According to PBE0-D3(BJ)//ωB97X-D3(BJ), the gas-phase ion-pair formation e⁻ + RhCp(CNMe) → Rh(CNMe)⁺ + Cp⁻ + e⁻ (CNMe: methyl isocyanide) (remark: not checked against measurements; a ground state's spin is unsure) has a thermochemical threshold energy at 0 K of 7.71 eV.
At the B2GP-PLYP-D3(BJ)//ωB97X-D3(BJ) level, the gas-phase dissociative ionization e⁻ + HMe-amd → CH3NC(CH3)NH⁺ (rearranged) + CH3 + 2 e⁻ (parent molecule: N,N'-dimethylacetamidine) (remark: this method's mean absolute error is over its lab check's limit) shows a thermochemical threshold energy at 0 K of 9.50 eV.
At the B2GP-PLYP-D3(BJ)//ωB97X-D3(BJ) level, the gas-phase dissociative ionization e⁻ + SnHMe2 → SnMe2 + H⁺ + 2 e⁻ (remark: not checked against measurements) shows a thermochemical threshold energy at 0 K of 15.41 eV.
At the CCSD(T)//ωB97X-D3(BJ) level, the gas-phase dissociative ionization e⁻ + GaMe(OAc) → GaMe⁺ + OAc + 2 e⁻ (remark: not checked against measurements) shows a thermochemical threshold energy at 0 K of 11.03 eV.
According to B2GP-PLYP-D3(BJ)//ωB97X-D3(BJ), the gas-phase dissociative ionization e⁻ + PMe2(SMe) → PMe2 + SMe⁺ + 2 e⁻ (remark: not checked against measurements) has a thermochemical threshold energy at 0 K of 11.92 eV.
At the CCSD(T)//ωB97X-D3(BJ) level, e + OCH3 → H + HCHO+ + 2e (dissociative ionization, gas phase) (parent molecule: methoxy radical) (remark: not checked against measurements) shows a thermochemical threshold energy at 0 K of 11.70 eV.
According to B2GP-PLYP-D3(BJ)//ωB97X-D3(BJ), the gas-phase ion-pair formation e⁻ + B(SiMe3)Cl2 → BCl2⁻ + SiMe3⁺ + e⁻ (remark: not checked against measurements) has a thermochemical threshold energy at 0 K of 8.74 eV.
According to r2SCAN-D4//ωB97X-D3(BJ), e + SeOF2 → O + SeF2+ + 2e (dissociative ionization, gas phase) (remark: not checked against measurements) has a thermochemical threshold energy at 0 K of 14.44 eV.
At the B2GP-PLYP-D3(BJ)//ωB97X-D3(BJ) level, the dissociation of an isolated SeI3 molecule into SeI2 and I⁻ upon capture of a free electron (remark: not checked against measurements) shows a thermochemical threshold energy at 0 K of -2.52 eV.
At the PBE0-D3(BJ)//ωB97X-D3(BJ) level, the gas-phase dissociative electron attachment e⁻ + ZnMe(OSiH3) → Zn(OSiH3)⁻ + CH3 (remark: not checked against measurements) shows a thermochemical threshold energy at 0 K of 1.15 eV.
According to r2SCAN-D4//ωB97X-D3(BJ), the reaction AlCl(PH3)(g) + e⁻ → AlCl(g) + PH3⁺(g) + 2e⁻ (remark: not checked against measurements) has a thermochemical threshold energy at 0 K of 9.81 eV.
According to B2GP-PLYP-D3(BJ)//ωB97X-D3(BJ), the gas-phase dissociative ionization e⁻ + SiMe(OEt) → SiMe + OEt⁺ (rearranged) + 2 e⁻ (remark: not checked against measurements) has a thermochemical threshold energy at 0 K of 10.99 eV.